Calculated properties

compound	symmetry	system	theory	remark	result
TiCu2Al5	I4/mmm	-	PBEsol	without LO-TO splitting	ω_max(Γ) 337 1/cm
ordered Hf₂In₀.₅Ga₀.₅	C2/m, monoclinic	on the lattice of Ti4InGa	BLYP	-	electronic DOS in a window of about ±0.2 eV centered on the Fermi energy 0.541 states/eV per atom